Computed values

HfTiRh2As2 (space group P-4m2)
functional: WC
remark: doubtful: it includes the strain energy of another functional's geometry
E_mix (ref. TiRhAs and HfRhAs, both F-43m): 8.782 meV/atom